BeCu2GeSe4 (space group I-42m) by MS-PBEl → calculated band gap 0.00 eV
GaNi2Zr2 (space group Cmmm) by vdW-DF3-opt2 → calculated band gap 0.00 eV